Calculated properties

## alpha-GaN, complex of O at the N position and B at the Ga position (ON–BGa), charge +1, Cs symmetry, local vibrational mode: the 8th highest of 10, in a phonon gap
r²SCAN results
share of the mode's kinetic energy (on the defect's B): 0.28
share of the mode's kinetic energy (on an N 1.54 Å from the defect's B): 0.18
share of the mode's kinetic energy (on an N 1.53 Å from the defect's B, the higher in share of 2 such): 0.17
share of the mode's kinetic energy (on an N 1.53 Å from the defect's B, the lower in share of 2 such): 0.16
angle of the motion from the c axis (for the defect's B): 45 degrees